CCSD(T) (PySCF, jul-cc-pV(D+d)Z) predicts that the SiH$_{2}$ + H$_{3}$Si–OSiH$_{3}$ insertion reaction has an insertion barrier of -17.37 kJ/mol.
r²SCAN (VASP, four layers) gives oxygen on Ni(111) at -3% strain a O adsorption energy at 1/4 ML of -2.42 eV and a change in work function at 1/4 ML of 0.96 eV.
r²SCAN (our DFT code, on a learned potential's structure) predicts that the Rh Σ5(210) grain boundary with O at interstitial site 1 has a specific resistance of 0.803 fΩ m².
HSE06 (VASP, unrelaxed, k points: 2) gives Si-site C at the junction of amorphous Co$_{0.50}$Si$_{0.50}$ with Si (sample no. 4, layer 1, site no. 3, local environment: 3 Co, 2 Si) a segregation energy from the bulk of 0.69 eV.
r2SCAN predicts that a Σ9(114) W grain boundary with the atom at the expanded site removed has a segregation energy per defect of -3.42 eV, a boundary energy of 2.65 J/m², an excess volume of 0.343 Å and a specific resistance of 1.287 fΩ m².
ωB97M-V (PySCF, basis: jun-cc-pV(Q+d)Z) predicts that the insertion of AlH into H3Ge-OH has a binding energy of the complex of 58.67 kJ/mol.
r2SCAN gives the S-decorated Cu Σ27(115) grain boundary (structure II, interstitial position 1) a segregation energy per defect of -0.23 eV and an excess volume of 1.01 Å.
MP2 (PySCF, basis: jun-cc-pV(Q+d)Z) predicts that the SiCl$_{2}$ + H$_{3}$Si–SiH$_{3}$ insertion reaction has a singlet-triplet gap of the attacker of 215.98 kJ/mol.
kinetic Monte Carlo on the mean of r²SCAN and BEEF-vdW predicts that O$_{ads}$ on Ru(0001) covered with one monolayer of Pt and then dosed with 1000 L of O$_{2}$ at 450 K has an oxygen coverage of 0.00 ML.
r²SCAN (our DFT code, on a learned potential's structure, lead ang: 30, mesh ang: 30, transmission mesh ang: 130) predicts that a Σ3(111) grain boundary in W with S in hole 1 has a specific resistance of 1.770 fΩ m².
kinetic Monte Carlo on BEEF-vdW (VASP) predicts that oxygen on Pt(111), after 1 L of O2 at 450 K has an oxygen coverage of 0.00 ML.
r²SCAN (VASP, free layers: 2, k points: 12, layers: 4, vacuum ang: 15) gives chemisorbed O on 1 ML of Co on Cu-covered Ni(111) strained by -2% a O adsorption energy at 1/4 ML of -2.74 eV and a change in work function at 1/4 ML of 0.01 eV.
HSE06 (VASP, unrelaxed) predicts that substitutional Al on Si site 5 (2 Ti and 3 Si neighbours) in plane 1 of the a-Ti$_{0.50}$Si$_{0.50}$/Si contact (wide sample 9) has a segregation energy from the bulk of -1.28 eV and a shift of the electron barrier of 0.099 eV.
ωB97M-V (PySCF) predicts that the AlBr + H$_{3}$Si–SnH$_{3}$ insertion reaction has an insertion barrier of 98.14 kJ/mol.
LDA (CP2K, on a learned potential's structure, transmission mesh ang: 130) predicts that the Mo Σ3(111) grain boundary with O substituted at the tight site has a specific resistance of 1.031 fΩ m².
r²SCAN (VASP, relaxed) predicts that the As dopant occupying void site 3, surrounded by 3 Ti, 2 Ge and 2 Si atoms, in the film of amorphous-Ti$_{0.50}$(Si,Ge)0.50-on-Si$_{0.5}$Ge$_{0.5}$ contact sample 17 has a segregation energy from the bulk of -0.72 eV, a shift of the electron barrier of 0.129 eV and a volume added by the dopant of 16.2 Å³.
BEEF-vdW (Quantum ESPRESSO, free layers: 2, k points: 18, layers: 4) gives O* on the Mo monolayer of Mo/Ag/Au(111) a O adsorption energy at 1/4 ML of -4.77 eV.
r²SCAN (VASP, free layers: 2, k points: 12, layers: 4) predicts that O/Ru(0001) at +1% strain has a O adsorption energy at 1/4 ML of -3.10 eV and a O adsorption energy from 1/4 to 1/2 ML of -2.43 eV.
r²SCAN (VASP, free layers: 2, k points: 18, layers: 4) gives a +0.6% strained Ir/Ir/Pd(111) slab with adsorbed O atoms a O adsorption energy at 1/4 ML of -1.86 eV.
BEEF-vdW (VASP, free layers: 3, k points: 12, layers: 7) predicts that O/Sc(1 ML)/Hf(0001) has a O adsorption energy at 1/4 ML of -5.86 eV.
HSE06 predicts that H hopping along As(for O)-Si⁴⁺-CH2(for O) in amorphous SiO2, model D (around 4: Si-O-Si 112° and 128°) has a formation energy relative to the atom in crystalline Si of -2.68 eV.
r2SCAN gives a Σ5(310) grain boundary in W with B in hole 1 a segregation energy per defect of -4.60 eV, a boundary energy of -2.24 J/m², an excess volume of 0.452 Å and a specific resistance of 2.209 fΩ m².
LDA (CP2K, on a learned potential's structure) gives a Σ3 (110) twist grain boundary in Cu with O at interstitial site 1 a specific resistance of 0.601 fΩ m².
r²SCAN (our DFT code, on a learned potential's structure, grain ang: 15, mesh ang: 24, relaxed ang: 11) predicts that a Σ13(320) iridium grain boundary with chlorine replacing the host atom at the large-volume site has a segregation energy per defect of -3.39 eV.